Compound  Case  Method  Energy of substitution [eV]
cinnabar (mercury sulfide)  As incorporated on the S sublattice, substituted fraction x = 1/12  PBEsol  1.24